Compound; Symmetry; Method; Remark; ΔH_mix relative to Au8Ga2Sb (C2/m) and Ag8Ga2Sb (C2/m) [meV per atom]
monoclinic Ag2Au6Ga2Sb; Cm; DFT (PBEsol); doubtful; -22.44